Simulation summary

r2SCAN gives an ordered alloy with Sc on 1 of 6 Al sites in AlN (P63mc) (wurtzite structure, neutral Al5ScN6 cell of symmetry P31m, in shear on (10-10) along [-12-10], other stresses relaxed) a distance between the Al-N neighbours that the load stretches most (at 0% shear strain) of 1.863 Å, a distance between the Al-N neighbours that the load stretches most (at 1.4% shear strain) of 1.866 Å, a distance between the Al-N neighbours that the load stretches most (at 3.5% shear strain) of 1.872 Å, a distance between the Al-N neighbours that the load stretches most (at 7% shear strain) of 1.882 Å, a distance between the Al-N neighbours that the load stretches most (at 10.5% shear strain) of 1.893 Å and a distance between the Al-N neighbours that the load stretches most (at 14% shear strain) of 1.904 Å.